Simulation summary

* clean AlN(10-10) surface, reaction GaCl3(g) → GaCl2* + Cl* (dissociative adsorption; GaCl2 goes to the N atom and Cl to the Al atom) at two bonded surface atoms (bare Al and bare N), surface supercell of 1.23 nm²: r2SCAN+rVV10 formed Ga-N bond length in the final state (FS) 1.97 Å, formed Cl-Al bond length in the final state (FS) 2.29 Å
* β-Si3N4(0001) substrate with reactive-site densities of 6.0 NH2/nm² and 6.0 NH/nm², reaction N-GaEt2* + NH3 → N-GaEt(NH2)* + C2H6 (co-reactant's ligand exchange; following N-H* + GaEt3 → N-GaEt2* + C2H6; the grafted Ga is bonded to one N and one NH2 of the surface), surface supercell of 1.50 nm²: r2SCAN+rVV10 formed Ga-N bond length in the final state (FS) 1.89 Å, formed H-N bond length in the final state (FS) 1.02 Å